Simulation summary

V2Ta3Nb2C7 [R3m] / DFT-PBEsol / elastic stiffness coefficient c33 554.1 GPa / elastic stiffness coefficient c44 252.2 GPa / Poisson's ratio (Hill) 0.228
Zr2CrTiMn2 [Cmcm] / PET-OMat-S (machine-learned potential) / Debye characteristic temperature from elastic data 300.9 K
Sc3CAs [Cmcm], La substituting for Sc (14-fold site), 8.33% La / optPBE-vdW / density of states within about 0.4 eV of the Fermi energy 0.808 states/eV per atom
CrRh4, film, in (110) orientation,, ~13 Å thick ({210} of the parent cubic lattice), outermost Rh replaced by Co / DFT-PBEsol / magnetic moment per atom 0.49 Bohr magnetons per atom
AuCu5Sn6 [P-3m1], antimony dopant on a tin site (site 2 of 3), x_Sb = 5.56% / DFT-r2SCAN / unit-cell parameter a 4.181 Å / c-axis lattice parameter 15.35 Å / ⟨dNN⟩ (dopant site, 6-fold coordination) 2.769 Å / change in average atomic volume 0.069 %
VPt2S4Te2 [C2/m], two-dimensional (2D) nanosheet, thickness 1 layer / HSE06+D3(BJ) (remark: doubtful: the cells may differ in a second way, such as a distortion that only some of them made, so their differences needn't come from the stated change) / work function Φ 5.20 eV
V3Ru [Cmcm] / vdW-DF3-opt1 (remark: doubtful: it includes the strain energy of another functional's geometry) / formation energy per atom -0.30 eV atom⁻¹
Ru2Ir3Zn [P4/mmm], (110) surface, 11.5 Å film / DFT-PBEsol / density of states within about 0.2 eV of the Fermi energy 0.976 states/eV per atom
Rb2TlInI4 [P2/m], Te substituting for I (next to 2 In, 3 Rb and 1 Tl), 1 in 16 / DFT-HSE06 / substitution energy 1.87 eV
AgSn2Sb [R-3m] / DFT-PBEsol / bulk elastic modulus 62 GPa
Ti2TaAl9 [P-1], cadmium dopant on an aluminum site (site 3 of 4), substituted fraction x = 1/18 / r2SCAN-L / density of states within about 0.4 eV of the Fermi energy 0.405 states/eV per atom
Ca4La [R-3m], neutral lanthanum monovacancy, Ca-rich limit, 35-atom supercell / DFT-HSE06 (remark: doubtful: it includes the strain energy of another functional's geometry) / E_form 1.33 eV
Rb5H3Cl2 (010) surface [C2/m], thickness t = 4.3 Å / DFT-HSE06 (remark: doubtful: the cells may differ in a second way, such as a distortion that only some of them made, so their differences needn't come from the stated change) / conduction band minimum below the vacuum level 0.73 eV
Cs2PbCl6 [P-3] / revM11 (remark: doubtful) / calculated largest gap near EF 7.484 eV
Y3PtZn2 [P-3m1] / DFT-PBEsol / lowest optical phonon frequency at Γ (imaginary shown as negative) 53.10 cm⁻¹
Rb2CuAgZn2S4 [C2/m] / DFT-r2SCAN / average electron effective mass 0.38 m₀
WNi3Zn2 (110) surface [P4/mmm], thickness t = 5.6 Å / HSE12s / density of states within about 0.2 eV of the Fermi energy 0.484 states/eV per atom
Ba2SrCaBi2 [P-4m2] / r2SCAN+rVV10 / cell volume per atom 40.4 Å3/atom
SrPb5Te6 [P-31m] / DFT-HSE06 / cell volume per atom 35.7 Å3/atom
CuZnAs [Cmc2_1], sulfur dopant on an arsenic site, substituted fraction x = 1/8 / DFT-PBEsol (remark: doubtful: this method may have relaxed the cell to another structure than the given one) / substitution energy -0.08 eV
InGaNSb [Pmn21], (100) surface, 5.7 Å film / GAM (remark: doubtful: it includes the strain energy of another functional's geometry) / surface energy per unit area 0.26 J m-2
V3Cr3Mn2 [Pmmm], Sn substituting for Cr (next to 2 Cr and 6 V), 1 in 12 / SevenNet-l3i5 (machine-learned potential) / substitution energy 1.97 eV
MgCd2Se3 (010) surface [Imm2], thickness t = 6.4 Å / DFT-r2SCAN / IP 6.15 eV
Ta3Si (110) surface [I-4], thickness t = 14.4 Å / DFT-r2SCAN / surface energy per unit area 2.53 J m-2
Ti5Ru6Zn [Immm], neutral Ru vacancy (next to 6 Ru, 6 Ti and 2 Zn), 24-atom cell, from the pure elements / DFT-PBEsol / E_form 2.15 eV
kutnahorite (CaMnC2O6), iron dopant on a manganese site, substituted fraction x = 1/4 / DFT-r2SCAN / total magnetization of the cell 19 μ_B / maximum local spin moment 4.568 μ_B
Ba2AuGa3Ge4 [P-4m2], neutral gallium monovacancy (5-fold site), supercell size: 40 atoms / DFT-HSE06 / density of states within about 0.4 eV of the Fermi energy 0.291 states/eV per atom
Co2Ni2Cu (10-10) surface [P-3m1], thickness t = 4.3 Å / DFT-PBEsol / surface energy per unit area 2.87 J m-2
RbCrSe2 (11-20) surface [R3m], thickness t = 7.6 Å / DFT-PBEsol / magnetic moment per atom 0.75 Bohr magnetons per atom
CdZnSnSe4 [I-4], neutral O interstitial, 35-atom cell / DFT-r2SCAN / maximum atomic displacement in the host lattice 0.456 Å
CaCu4P2 [R-3m], oxygen dopant on a phosphorus site, substituted fraction x = 1/8 / DFT-HSE06 / density of states within about 0.4 eV of the Fermi energy 0.145 states/eV per atom
Pd2Ni [C2/m], gold dopant on a palladium site (12-fold site), substituted fraction x = 1/24 / DFT-PBEsol / density of states within about 0.4 eV of the Fermi energy 1.528 states/eV per atom / spin polarization around the Fermi energy -46.40 % / total magnetization of the cell 16.18 μ_B / maximum local spin moment 0.882 μ_B